an O vacancy with added 2 H near the interface of amorphous Hf0.5Zr0.5O2 on amorphous SiO2, 1.2 Å into the amorphous Hf0.5Zr0.5O2 from interface 1
functional: HSE06
remark: one site in one model; a nearby site is lower; a lower state of another sort isn't counted; a lower structure may be missing; not checked against measurements
binding energy (positive if bound) relative to 2 separate atoms of interstitial H 4.5 Å into the amorphous Hf0.5Zr0.5O2 (Fermi level at mid-gap of amorphous Hf0.5Zr0.5O2): -1.56 eV